crystal	symmetry	case	method	remark	result	lab value
SrPtIn	Pnma, #62	-	PBEsol	-	electronic density of states near the Fermi level (within about 0.4 eV) 0.514 states/eV per atom	-
(001)-oriented Cu2ZrS3 surface	C2/m, #12	12.8 Å thick layer	r²SCAN+D3(BJ)-ATM	-	EA 4.2 eV	-
Mg3Y3IrPt2	P31m, #157	-	HSE06	-	electronic density of states near the Fermi level (within about 0.4 eV) 0.560 states/eV per atom	-
CsKZn2As2	P-3m1, #164	-	HSE06	-	calculated maximum bandgap in the neighbourhood of the Fermi energy 1.130 eV; calculated energy gap between occupied and unoccupied states 1.130 eV	-
Ta4WTe10	Cm, #8	-	r²SCAN+rVV10	-	cell length a 6.335 Å; length of lattice vector b 3.657 Å; c-axis lattice parameter 35.00 Å	-
(10-10)-oriented La2AsTe surface	R-3m, #166	11.4 Å thick layer	HSE12	doubtful: it includes the strain energy of another functional's geometry	E_surf 1.1 J/m^2	-
NbPtAu	Cmcm, #63	-	MS1	doubtful: it includes the strain energy of another functional's geometry	ΔHf -0.5 eV per atom	-
B2 YIn	-	Y-site Hf, 1 of 16 replaced	MACE-MPA-0 (machine-learned potential)	-	ΔE_sub 1.3 eV	-
MgZr5In6	P-1	neutral In interstitial, 24-atom cell, from the pure elements	SCAN+rVV10	doubtful: it includes the strain energy of another functional's geometry	defect formation enthalpy ΔHf 1.8 eV	-
MnAu2Zn	-	(110) film, about 9 Å thick, with Pt for the outermost Au	GAM	-	WF 4.5 eV	-
(100)-oriented Ni2CuAl surface	I4/mmm, #139	5.6 Å thick layer	r2SCAN	-	E_surf 2.2 J/m^2	-
red lead (Pb3O4)	-	-	LDA	doubtful: it includes the strain energy of another functional's geometry	ΔHf -1.3 eV per atom	formation enthalpy = -171.7 kcal/mol (red lead, 298 K)
(11-20)-oriented RbNiBr3 surface	P63/mmc, #194	10.9 Å thick layer	HSE06	not the ground state	ionisation energy 6.7 eV	-
(100)-oriented AgPbSeF surface	P4/nmm, #129	6.1 Å thick layer	r2SCAN	-	ionisation energy 4.3 eV	-
Y3AuAl3Si2	P31m, #157	neutral Au-on-Y antisite, supercell of 54 atoms	HSE06	-	electronic density of states near the Fermi level (within about 0.4 eV) 0.370 states/eV per atom	-
(100)-oriented TiCrN surface	P4/nmm, #129	5.9 Å thick layer	MS1	doubtful	electronic density of states near the Fermi level (within about 0.2 eV) 0.436 states/eV per atom; spin polarization around the Fermi energy 31.69 %; largest local spin magnetic moment μ_spin 2.282 Bohr magnetons	-
Fe4PtNi	-	(110)-oriented film, ~8 Å thick, indexed on the ordered crystal's axes, outermost Fe replaced by Co	PBEsol	-	WF 5.1 eV	-
NbFeNi2	I4/mmm	V substituting for Nb, 1 in 9	r²SCAN+rVV10	doubtful	electronic density of states near the Fermi level (within about 0.4 eV) 0.647 states/eV per atom; spin polarization around the Fermi energy -42.63 %; net spin magnetic moment per cell 19.58 Bohr magnetons; largest local spin magnetic moment μ_spin 2.634 Bohr magnetons	-
BaSrMg2In6	C222	-	PET-OMat-S (machine-learned potential)	-	incompressibility 34 GPa	-
(11-20)-oriented Sr3NBi surface	P63/mmc, #194	10.9 Å thick layer	r2SCAN	-	average nearest-neighbor distance 2.703 Å; slab thickness between the outermost nuclei 10.37 Å; shortest interatomic distance 2.421 Å	-
Zn6S5Te	R3, #146	-	HISS	-	calculated maximum bandgap in the neighbourhood of the Fermi energy 3.330 eV; calculated energy gap between occupied and unoccupied states 3.330 eV	-
Ta5W2VC8	Cm, #8	neutral missing Ta atom (site 1 of 5), pure-element reservoirs, 48-atom supercell	mBEEF	doubtful: it includes the strain energy of another functional's geometry	defect formation enthalpy ΔHf 3.6 eV	-
ZrTa4Co	P4/mmm, #123	-	PBEsol	-	electronic density of states near the Fermi level (within about 0.4 eV) 1.154 states/eV per atom	-
Hf3ZrO8	I-42m	Nb substituting for Hf (site 2 of 2), 1 in 12	PBEsol+SOC	-	net spin magnetic moment per cell 0.997 Bohr magnetons; largest local spin magnetic moment μ_spin 0.718 Bohr magnetons; maximum absolute local orbital moment 0.006 Bohr magnetons	-
(010)-oriented Ag2AuGaF6 surface	C2/m, #12	8.5 Å thick layer	r2SCAN	-	calculated lowest direct band-gap energy E_dir 1.956 eV	-
zinc-blende HgS	-	S-site Sb, 1 of 16 replaced	HSE06	-	ΔE_sub 1.9 eV	-
V4O2HF7	P1, #1	-	HISS	-	magnetic moment 0.6 μB per atom	-
ScCrAs2	R-3m, #166	-	r2SCAN	-	magnetic moment 0.7 μB per atom	-
CdZnSeTe	R3m, #160	neutral Cd self-interstitial, pure-element reservoirs, 28-atom supercell	PET-OMAD-S (machine-learned potential)	-	defect formation enthalpy ΔHf 1.2 eV	-
Mo2Te2SeS	-	two-dimensional (2D) nanosheet	HSE06	-	cell length a 3.355 Å; length of lattice vector b 5.775 Å; average nearest-neighbor distance 2.512 Å; geometric thickness (center to center of the outermost atoms) 3.780 Å; mean bond length at the S site for 3-fold coordination 2.395 Å; mean bond length at the Te site for 3-fold coordination 2.702 Å	-
α-Cu2As2O7	-	O-site Cl (site 1 of 4), 1 of 28 replaced	HSE06	not the ground state	calculated maximum bandgap in the neighbourhood of the Fermi energy 2.819 eV; net spin magnetic moment per cell 7 Bohr magnetons	-
LaYAgAl	P4mm	-	HSE06	-	electronic density of states near the Fermi level (within about 0.4 eV) 0.550 states/eV per atom	-